Simulation summary

| Compound | Space group | Case | Theory | Remark | Result |
|---|---|---|---|---|---|
| CoPdNi2 | P-6m2 | (11-20) surface, 6.4 Å film | HSE06 hybrid DFT | doubtful: the run may have ended in a false, metastable or unconverged electronic or spin state | density of electronic states g(E) within roughly 0.2 eV on either side of the Fermi level 0.245 states/eV per atom; spin polarization P close to the Fermi level 17.97 %; maximum spin magnetic moment on a single atom 2.149 Bohr magnetons |
| layered perovskite Sr2VO4(001) surface | - | 6.3 Å thick film | DFT (PBEsol) | - | density of electronic states g(E) within roughly 0.2 eV on either side of the Fermi level 0.402 states/eV per atom; spin polarization P close to the Fermi level 85.04 % |